Q: What does rigid-ion Morse (force field) give for tetragonal TiZrBa2O6 (space group P4/mmm) (+4.5% uniaxial strain along [001], other dimensions held) (remark: doubtful)?
A: The energy relative to the unstrained cell is 22.71 meV/atom and the uniaxial stress, positive in tension is 10.72 GPa.

Q: What does PET-MAD-S 1.6 (machine-learned potential) give for cubic BiNb6Sb (space group Pm-3) (+3% shear strain between [001] and [110])?
A: The energy relative to the unstrained cell is 3.721 meV/atom and the shear stress is 2.120 GPa.

Task: estimate the PET-OMAD-S+D3(BJ) (machine-learned potential) result for Ti2ZrSnO8 (space group I-4) (-2.4% uniaxial strain along [001]).
Answer: energy relative to the unstrained cell 4.431 meV/atom and uniaxial stress, positive in tension -5.882 GPa

Task: estimate the GFN1-xTB (tight binding) result for rhombohedral ordered W0.5Mo0.5S2 (space group R3m) (+1.5% uniaxial strain along [1-100]) (remark: doubtful: it relaxed to a cell whose proportions differ from the given one's by over 8%).
Answer: energy relative to the unstrained cell 1.911 meV/atom and uniaxial stress, positive in tension 2.374 GPa

Q: What does PBE+D3(BJ) give for monoclinic Bi3SbTe6 (space group Cm) (-2% biaxial strain in the (100) plane)?
A: The energy relative to the unstrained cell is 5.568 meV/atom and the mean in-plane stress, positive in tension is -1.376 GPa.

Q: What does MACE-MPA-0 (machine-learned potential) give for monoclinic ZnHgBa2O4 (space group P2) (+1.5% biaxial strain in the (100) plane)?
A: The energy relative to the unstrained cell is 2.568 meV/atom and the mean in-plane stress, positive in tension is 1.411 GPa.

Q: What does PET-MAD-S 1.6 (machine-learned potential) give for wurtzite-derived zinc silicon nitride (-3% uniaxial strain along [001], other dimensions held)?
A: The energy relative to the unstrained cell is 12.75 meV/atom and the uniaxial stress, positive in tension is -13.38 GPa.

Q: What does SevenNet-l3i5 (machine-learned potential) give for orthorhombic CuMgP (space group Pnma) (+5.4% shear strain between [001] and [010])?
A: The energy relative to the unstrained cell is 4.545 meV/atom and the shear stress is 1.832 GPa.

Task: estimate the PET-OMat-S (machine-learned potential) result for hexagonal ordered Ta0.5Nb0.5C (space group P-6m2) (+3% uniaxial strain along [11-20], other dimensions held).
Answer: energy relative to the unstrained cell 10.21 meV/atom and uniaxial stress, positive in tension 8.080 GPa

Q: What does DFT-PBEsol give for a sheet of TiBr2 (+2.4% uniaxial strain along a shortest lattice vector)?
A: The energy relative to the unstrained cell is 4.104 meV/atom and the uniaxial stress, positive in tension is 1.649 N/m.

Task: estimate the optB88-vdW result for rhombohedral GeBi2Te4 (space group R3m) (+1.5% biaxial strain in the (0001) plane).
Answer: energy relative to the unstrained cell 2.856 meV/atom and mean in-plane stress, positive in tension 0.864 GPa

Task: estimate the EAM (force field) result for hcp Cu (space group P63/mmc) (+3% uniaxial strain along [11-20], other dimensions held).
Answer: energy relative to the unstrained cell 6.125 meV/atom and uniaxial stress, positive in tension 5.278 GPa

Task: estimate the rigid-ion Morse (force field) result for cubic perovskite barium titanium oxide (+3% biaxial strain in the (001) plane).
Answer: energy relative to the unstrained cell 13.70 meV/atom and mean in-plane stress, positive in tension 5.479 GPa

Task: estimate the PET-OMAD-S (machine-learned potential) result for rhombohedral ordered Sn0.125Ge0.75Si0.125 (space group R3m) (+1% biaxial strain in the (11-20) plane).
Answer: energy relative to the unstrained cell 1.888 meV/atom and mean in-plane stress, positive in tension 1.260 GPa

Q: What does GFN1-xTB (tight binding) give for tetragonal ordered Ge0.75Sn0.25 (space group P-4m2) (-2% biaxial strain in the (100) plane)?
A: The energy relative to the unstrained cell is 6.797 meV/atom and the mean in-plane stress, positive in tension is -1.859 GPa.

Q: What does DFT-PBE give for trigonal ordered Hg0.5Zn0.5S (space group P3m1) (-0.8% uniaxial strain along [0001])?
A: The energy relative to the unstrained cell is 0.469 meV/atom and the uniaxial stress, positive in tension is -0.721 GPa.

Task: estimate the PBE+D3(BJ) result for zinc blende cuprous chloride (+0.75% biaxial strain in the (110) plane).
Answer: energy relative to the unstrained cell 0.233 meV/atom and mean in-plane stress, positive in tension 0.357 GPa

Q: What does SevenNet-l3i5 (machine-learned potential) give for cubic ZrHfSrBaO6 (space group F-43m) (-1% biaxial strain in the (001) plane)?
A: The energy relative to the unstrained cell is 3.349 meV/atom and the mean in-plane stress, positive in tension is -3.696 GPa.

Q: What does r2SCAN+D3(BJ) give for monoclinic GaIn7Te4Se4 (space group Pm) (+2% uniaxial strain along [100], other dimensions held)?
A: The energy relative to the unstrained cell is 2.348 meV/atom and the uniaxial stress, positive in tension is 1.203 GPa.

Task: estimate the DFT-PBEsol result for monoclinic Ge2SiN4 (space group Pm) (+1% biaxial strain in the (001) plane) (remark: doubtful).
Answer: energy relative to the unstrained cell 2.613 meV/atom and hole mass (harmonic mean over directions) 1.751 m_e

Q: What does PBE+D3(BJ) give for wurtzite zinc(II) oxide (space group P6_3mc) (+1.5% biaxial strain in the (0001) plane, other dimensions held)?
A: The energy relative to the unstrained cell is 4.564 meV/atom and the mean in-plane stress, positive in tension is 4.339 GPa.

Task: estimate the DFT (LDA) result for a two-dimensional structure of SnTiSSe3 (+2% uniaxial strain along a shortest lattice vector) (remark: doubtful).
Answer: energy relative to the unstrained cell 2.398 meV/atom

Task: estimate the GFN1-xTB (tight binding) result for osbornite (titanium mononitride) (+1.6% uniaxial strain along [001], other dimensions held).
Answer: energy relative to the unstrained cell 3.161 meV/atom and uniaxial stress, positive in tension 5.594 GPa

Q: What does PET-OMat-S (machine-learned potential) give for monoclinic Ga2PbO4 (space group Cc) (+0.75% biaxial strain in the (001) plane)?
A: The energy relative to the unstrained cell is 0.699 meV/atom and the mean in-plane stress, positive in tension is 0.934 GPa.